First-principles data

crystal	symmetry	case	method	remark	result
Si dangling bond backed by Si_2O, with added SH, in the interface region of Al2O3 on a Si(001) substrate	-	0.6 Å into the Si from interface 2, the lower (001) face of Si against Al2O3	HISS	one site in one model; shallow levels aren't counted; a lower structure may be missing; the passivant also bonds to other atoms	stable charge across the gap of Si 0.00 e
hexagonal pentatitanium trisilicide	#193	osmium in an interstitial position	PBEsol on r2SCAN geometries	not checked against measurements; a lower, disordered structure isn't counted	solution energy (against bulk Os) 1.81 eV
orthorhombic hafnium oxide	#29	oxygen monovacancy neighboring carbon incorporated on the oxygen sublattice, charge +2, at a 3-fold site of O, C1 symmetry, local vibrational mode: the only one, an asymmetric O-C-Hf stretch	r2SCAN meta-GGA	-	share of the mode's kinetic energy (on the defect's C) 0.73; share of the mode's kinetic energy (on an O 1.51 Å from the defect's C) 0.24
protolysis of CpRh(C2H4)2 by CH3CH2OH in the gas phase, giving Rh(CH3CH2O)(C2H4)2 and cyclopentadiene	-	-	ωB97X-D3(BJ)	-	reaction entropy at 298 K and 1 bar 6.3 J/(mol K); zero-point contribution to the reaction enthalpy -9.0 kJ/mol